First-principles data

[HSE12] orthorhombic Y₂Se₂Te (space group Immm): computed minimum direct energy gap = 2.891 eV
[MS-PBEl] Ta2VCN2 (space group Pm): mean atomic volume = 11 A^3/atom
[HSE12s] cubic Ca₂AgIn (space group Fm-3m): stiffness matrix element C44 = 31.98 GPa, Hill-averaged Poisson ratio = 0.276, polycrystalline P-wave velocity = 3.640 km s⁻¹, polycrystalline transverse sound velocity = 2.024 km s⁻¹, Debye temperature from elastic wave velocities = 221.4 K
[HSE06] tetragonal copper(II) phosphide (space group P-4m2): mean atomic volume = 14 A^3/atom